First-principles data

r²SCAN on HSE06 geometries predicts that Ca on Al's site next to Mg on Al's site in wurtzite AlN (P63mc) (charge 0, spin 1, about Cs symmetry, nucleus: Ca with 4 N at 2.18 to 2.25 Å, part of the defect, 2.22 Å from the atom with the most spin) (remark: the ground state is unsure) has a ⁴³Ca quadrupolar coupling constant C$_{Q}$ of 3.48 MHz and an integrated spin magnetization in the atom's Voronoi volume of 0.093 electrons.
PBEsol on HSE06 geometries gives Ca on Y's site next to Si on Y's site in cubic Y2O3 (Ia-3) (charge -1, spin 1/2, on the Y site with 6 O at a mean 2.28 Å and the Y site with 6 O at a mean 2.28 Å, about C1 symmetry, nucleus: Ca with 6 O at 2.27 to 2.71 Å, part of the defect, 6.62 Å from the atom with the most spin) (remark: this charge is never the stable one) a ⁴³Ca quadrupolar coupling constant C$_{Q}$ of 3.80 MHz and an integrated spin magnetization in the atom's Voronoi volume of 0.001 electrons.
PBEsol on HSE06 geometries predicts that Ca on Ga's site next to Si on Ga's site in β-Ga2O3 (C2/m) (charge +1, spin 1/2, on the Ga site with 4 O at a mean 1.84 Å and the Ga site with 6 O at a mean 2.00 Å, about C1 symmetry, nucleus: Ca with 6 O at 2.18 to 2.32 Å, part of the defect, 2.32 Å from the atom with the most spin) has a ⁴³Ca quadrupolar coupling constant C$_{Q}$ of -2.58 MHz and an integrated spin magnetization in the atom's Voronoi volume of -0.002 electrons.